Ni8Si (nickel silicide) (I4/mmm) / DFT (PBEsol) / a-axis length 7.315 Å / unit-cell parameter c 3.480 Å
α-elemental tantalum, (001)-oriented surface, 11.5 Å thick / DFT (r2SCAN) / average nearest-neighbor distance ⟨d_NN⟩ 2.801 Å / film thickness measured between the outermost atomic centers 9.596 Å / minimum interatomic distance 2.749 Å
AgBiW2O8 (silver bismuth tungstate) (C2/m) / DFT (r2SCAN) / atomic volume 13 Å^3/atom
Tl2HgGeTe4 (I-42m), (001) surface, 10.5 Å film / DFT (PBEsol) / surface energy 0.5 J/m²
Ti4ZnN3 (titanium zinc nitride) (P63/mmc), Al_Zn center, doped with 12.5% aluminum / DFT (PBEsol) / N(E) within ~0.4 eV of E_F 0.447 states/eV per atom
intermetallic FeCo2Pt (P4/mmm) / PET-OMat-S (machine-learned potential) / E_form -0.1 eV/atom
ordered Mg0.5Zn0.5O (Pmc21), (010)-oriented surface, 5.6 Å thick / WC / calculated bandgap 2.3 eV; vs experiment: Mg0.5Zn0.5O (alloy): band gap 4.5 eV (film)
Co5Se8 (cobalt selenide) (F-43m), (001)-oriented surface, 14.5 Å thick / r2SCAN+rVV10 / N(E) within ~0.2 eV of E_F 0.513 states/eV per atom